Calculated properties

Formula	Space group	System	Functional	Remark	Result
CsLuTe2	R-3m	-	DFT-r2SCAN	-	m_e* 0.43 mₑ
Zr₂As	I4/mmm	uniaxial strain ε = -2% along [001]	DFT-PBEsol	without LO-TO splitting	highest phonon wavenumber at q = 0 (without LO–TO splitting) 277 cm^-1
ordered SnSi₁.₅Ge₀.₅C₂	R3m	-	DFT-r2SCAN	-	lattice constant a 3.417 Å; unit cell dimension c 42.99 Å; calculated density 5.068 g/cc; mean NN distance 2.011 Å; smallest first-neighbour distance of tin 2.130 Å; longest Sn–neighbour distance in the first coordination sphere 2.224 Å
CsK₂Br₃	P3̄m1	-	DFT-PBEsol	-	m_h* (harmonic average over directions) 1.391 mₑ; Hill-averaged shear modulus G_H 7.13 GPa; polycrystalline Young's modulus (Hill) 18.31 GPa; C11 22.64 GPa; C12 7.90 GPa